DFT results

Zr3Ta4C7 (C2/m), Hf substituting for Zr (site 1 of 2), 1 in 9 / DFT (r2SCAN) / unit-cell parameter a 5.582 Å / cell length b 3.222 Å / lattice parameter c 18.53 Å / average bond length at the dopant site (6 nearest neighbors) 2.310 Å / change in cell volume per atom -0.202 %
Sr2CaPt7Al2 (R-3m), Cd substituting for Al, 12.5% Cd / DFT (r2SCAN) / unit-cell parameter a 5.595 Å / lattice parameter c 25.32 Å / average bond length at the dopant site (6 nearest neighbors) 2.646 Å / change in cell volume per atom 0.770 %